{"compound": "α-quartz silica", "space_group": "P3221", "system": "O self-interstitial complexed with the O self-interstitial, charge -1, spin 1/2, about C1 symmetry, nucleus: O with 2 Si at 1.60 to 1.61 Å, 2.63 Å from the atom with the most spin", "method": "PBEsol on HSE06 geometries", "isotropic part of the ¹⁷O hyperfine tensor [MHz]": -5.52, "anisotropic part b of the ¹⁷O hyperfine interaction (A∥ = a_iso + 2b) [MHz]": -1.73, "nuclear quadrupole coupling constant of ¹⁷O [MHz]": -5.43, "spin-up minus spin-down electron count in the atom's Voronoi cell [electrons]": 0.009}
{"compound": "β-gallium oxide", "space_group": "C2/m", "system": "Sc replacing Ga, octahedral Ga site, neutral, 1e20 defects/cm³, averaged over directions", "method": "r2SCAN + T-matrix and Boltzmann transport", "remark": "this method missed its lab check; probably a little high, from the phonon mesh", "relative reduction in κph (300 K) [%]": 3.0, "increase in thermal resistivity at room temperature [m K/kW]": 1.7}
{"compound": "amorphous mixed oxide of indium, gallium and zinc in the atomic proportions 2:1:1", "system": "O atom (bonded to 2 In and 1 Ga; 3.18 Å from the defect) at an O vacancy holding one H (charge +1; as H on metal; the missing O was bonded to 2 In and 2 Zn; nearest metals Zn at 1.8 Å, Zn at 2.0 Å, In at 2.3 Å, In at 2.6 Å and Ga at 3.4 Å)", "method": "HSE06 on r2SCAN geometries", "remark": "such values missed their lab check; a learned potential made the glass", "oxygen-17 quadrupolar coupling C_Q [MHz]": 5.72}
{"compound": "reaction Ru(CH3C(O)CC(CH3)O)(acac)(CO)2* → Ru(acac)(CO)2* + CH3C(O)CC(CH3)O* on Al-terminated RuAl(100)", "system": "acac: acetylacetonate", "method": "harmonic transition-state theory on RPBE//rev-vdW-DF2", "remark": "the barrier may be too low, as DFT didn't follow the whole path", "log10 kb (s⁻¹ per site, unit coverages) at 300 °C": -2.1}